NiZrHf₂(1 1 0) surface (P4/mmm), 6.7 Å thick film by HSE06 (remark: doubtful: it includes the strain energy of another functional's geometry) -> specific surface energy 1.71 J/m^2